When LiGa3P2Se2 in Fmm2 is calculated with DFT-r2SCAN, the net magnetic moment is 0.00 μB/atom.